| Compound | Space group | System | Method | Result |
|---|---|---|---|---|
| monoclinic hafnia | P2_1/c, No. 14 | point defect Au_Hf, charge +2, spin 1/2, about C1 symmetry, nucleus: O with 1 Au at 2.01 Å and 2 Hf at 2.16 to 2.22 Å, 2.64 Å from the atom with the most spin | HSE | isotropic ¹⁷O hyperfine coupling a -5.78 MHz; axial ¹⁷O hyperfine coupling b (A∥ = a + 2b) -5.82 MHz; quadrupole coupling eQVzz/h of ¹⁷O -11.1 MHz; field-gradient asymmetry η 0.39; net spin on the atom (in its Voronoi cell) 0.032 electrons; net s spin on the atom (in its PAW sphere) 0.001 electrons |
| α-quartz SiO2 | P3221 | Mg on Si's site next to N on O's site, charge +1, spin 1, about C1 symmetry, nucleus: O with 1 Si at 1.57 Å and 1 Mg at 1.84 Å, 2.86 Å from the atom with the most spin | PBEsol on HSE06 geometries | isotropic ¹⁷O hyperfine coupling a -1.16 MHz; axial ¹⁷O hyperfine coupling b (A∥ = a + 2b) -2.69 MHz; quadrupole coupling eQVzz/h of ¹⁷O -2.18 MHz; net spin on the atom (in its Voronoi cell) 0.033 electrons |